Calculated properties

crystal & space group & functional & remark & mean electron effective mass [m_e] \\
\hline
Cs3ClBr2 & P-3m1 & PBEsol & - & 0.38 \\
Sr2ZnO2Cl2 & I4/mmm & optB86b-vdW & - & 0.37 \\
SrMo2O4 & I41/amd & HSE06 & - & 0.98 \\
RbLiTlSb & R3m & AM05 & - & 0.27 \\
ordered KTlSe1.5S0.5 & Fmm2 & LDA & - & 0.33 \\
ZnCN2 & I-4m2 & PBEsol & - & 0.67 \\
MgCuP & F-43m & PBEsol+D3(BJ) & - & 0.45 \\
MgSiAsP & I212121 & PBEsol & - & 0.34 \\
Cs3RbAu2P2 & Pm & PBEsol & - & 0.38 \\
SrAlInSnO6 & R3 & mBJ & - & 0.37 \\
CdNiC2O6 & R-3 & TASK & doubtful & 9.11 \\
Ca2LaTaO6 & C2/m & PBEsol & - & 0.77 \\